[DFT (PBEsol)] Sr2PtSiC6 (P-6m2), wavelength: 800, thickness: 10: metric chroma (C*) = 32, flat-surface solar absorptance = 44 %, daylight transmittance at a film thickness of 10 nm = 66 %, bandwidth of hyperbolic dispersion = 0.89 eV, variation of reflectance R with polarisation at 800 nm = 40 points
[r2SCAN+rVV10] Ge3Sn2Y3 (Cmcm, #63), wavelength: 633, thickness: 10: metric chroma (C*) = 3, flat-surface solar absorptance = 43 %, daylight transmittance at a film thickness of 10 nm = 28 %, bandwidth of hyperbolic dispersion = 0.00 eV, variation of reflectance R with polarisation at 633 nm = 9 points